* (100) alpha-NbO2 surface (I41/a): HSE06, as a correction to r2SCAN+rVV10 HSE06 depth of the valence band maximum below the vacuum level 5.06 eV, EA (HSE06) 3.56 eV